compound, symmetry, method, energy width ΔE of the hyperbolic window [eV], "mean ε2 over 800–2500 nm (interband only, no Drude term)"
Zn₃Au₄AgSr₂, P4̄m2, r2SCAN meta-GGA, 0.00, 36
InCu₂Mg₂Sc₅, P4/mbm, r2SCAN meta-GGA, 0.00, 29
In₂Zn₁₅Ca₂, R3̄m, r2SCAN meta-GGA, 0.00, 63
Ga₆InMg, Pmm2, r2SCAN meta-GGA, 0.00, 96
La2Ir4Ga3Ge, P-4m2, r2SCAN meta-GGA, 0.00, 31
Sn₂GaAg, P4/mmm, r2SCAN meta-GGA, 0.00, 66
AlZnPdIr, P4mm, r2SCAN meta-GGA, 0.00, 18
Ca4ZnAl, P4/mmm, r2SCAN meta-GGA, 0.00, 29
Y2PdPtAl4, Amm2, r2SCAN meta-GGA, 0.00, 24
BaBiP, Cmcm, r2SCAN+rVV10, 2.24, 13
Ni4ZnB, Immm, r2SCAN meta-GGA, 0.00, 56
Zr5W, Cm, r2SCAN meta-GGA, 0.00, 51
PtGe, P6₃/mmc, r2SCAN meta-GGA, 0.00, 16
Ni₃Mg₂Si₂, Pmma, r2SCAN meta-GGA, 0.00, 35
Rh₅Mg, Cmmm, r2SCAN meta-GGA, 0.00, 92
ZnBaP₂, I4/mmm, r2SCAN meta-GGA, 1.43, 4.7